Calculated properties

According to r²SCAN+D3(BJ)-ATM, MgSc2In3 [P2/m] has a near-Fermi-level density of states (DOS, window half-width ≈ 0.4 eV) of 0.576 states/eV per atom. At the DFT-HSE06 level, NiAg4 [I4/m] shows a near-Fermi-level density of states (DOS, window half-width ≈ 0.4 eV) of 0.317 states/eV per atom and a highest Γ-point phonon frequency of the simulation cell of 175.4 1/cm. At the r²SCAN+rVV10 level, Nb2TiSnS8 [P-1] shows a near-Fermi-level density of states (DOS, window half-width ≈ 0.4 eV) of 0.419 states/eV per atom. At the SOGGA level, SrZn2GeSi [Fmm2] shows a near-Fermi-level density of states (DOS, window half-width ≈ 0.4 eV) of 0.227 states/eV per atom. At the r²SCAN+SOC level, GaGe3La2 [No. 5] shows a near-Fermi-level density of states (DOS, window half-width ≈ 0.4 eV) of 0.400 states/eV per atom. At the DFT (LDA) level, AlGaNP [No. 119] shows a near-Fermi-level density of states (DOS, window half-width ≈ 0.4 eV) of 0.313 states/eV per atom. At the TM level, CaPt3SrZn [No. 160] (remark: doubtful: the cell isn't fully relaxed) shows a near-Fermi-level density of states (DOS, window half-width ≈ 0.4 eV) of 0.357 states/eV per atom and a Ca2Pt3Zn–Sr2Pt3Zn mixing energy (R-3m endmembers as reference) of 7.609 meV atom⁻¹. At the HSEsol level, Ag3Bi6NiPt2 [No. 148] shows a near-Fermi-level density of states (DOS, window half-width ≈ 0.4 eV) of 0.294 states/eV per atom and a PtAgBi2–NiAgBi2 mixing energy (P-3m1 endmembers as reference) of 1.290 meV atom⁻¹.